Simulation summary

r2SCAN run on Ca4GeP (P4/mmm) finished: volume = 28 A^3/atom
PET-OMAD-S (machine-learned potential) run on SrMgZn2Ge2 (strontium magnesium zinc germanide) (P-3m1) finished: formation energy per atom = -0.4 eV/atom